Computed values

## Ge3SiO8 (space group Immm)
rigid-ion Morse (force field) results
energy relative to the Cmmm ordering: 0.621 meV atom⁻¹

## monoclinic ordered Hf₀.₂₅Zr₀.₅Ti₀.₂₅N (space group P2/m, No. 10)
r2SCAN results
remark: doubtful: it includes the strain energy of another functional's geometry
energy relative to the Cmmm ordering: -16.76 meV atom⁻¹